Simulation summary

According to r²SCAN, In4P3As (Amm2) has a formation enthalpy of -0.4 eV per atom. At the GGA-PBEsol level, Hf2TiN3 (C2/m) shows a formation enthalpy of -2.0 eV per atom. According to vdW-DF-C09, Ni2PdRu2Si10 (R3m) has a formation enthalpy of -0.3 eV per atom. At the SCAN level, SnSiC2 (P3m1) (remark: doubtful: it includes the strain energy of another functional's geometry) shows a formation enthalpy of 1.0 eV per atom. At the MACE-MPA-0 (machine-learned potential) level, LaPd2Al3 (P6/mmm) shows a formation enthalpy of -0.8 eV per atom. According to GGA-PBEsol, Hf2VSe6 (P-3m1) (remark: doubtful: it includes the strain energy of another functional's geometry) has a formation enthalpy of -1.1 eV per atom. According to TPSS, Al10TiNb (R-3) (remark: doubtful: it includes the strain energy of another functional's geometry) has a formation enthalpy of -0.2 eV per atom. At the MACE-MPA-0 (machine-learned potential) level, Pb3SeTe2 (C2/m) (C2/m ordering) shows a formation enthalpy of -0.5 eV per atom. According to PET-OMat-S (machine-learned potential), Cd2AsI (R3m) has a formation enthalpy of -0.3 eV per atom. At the GGA-PBE level, VO2 (I41/amd) (remark: doubtful: it includes the strain energy of another functional's geometry) shows a formation enthalpy of -2.3 eV per atom. Experimentally, V2O4 (P21/c) has a formation enthalpy of -342 kcal/mol (298 K). According to SevenNet-0 (machine-learned potential), HfSiC2 (P3m1) has a formation enthalpy of -0.2 eV per atom. According to LAK, TaZr2TiSi4 (Pmm2) (remark: doubtful: it includes the strain energy of another functional's geometry) has a formation enthalpy of -0.3 eV per atom.